Simulation summary

compound; case; theory; outward dipole moment of the cell at the transition state relative to the unreacted surface [e Å]; Hirshfeld charge on the reacting Cl atom in the transition state [e]; change in the cell's outward dipole (with the products adsorbed, from the surface before the step) [e Å]
bare Si(100), with buckled dimers (p(2×2)); reaction SiCl4 → SiCl3* + Cl* (dissociative adsorption), simulation cell of area 1.18 nm²; r2SCAN+rVV10; -0.58; -0.10; -0.14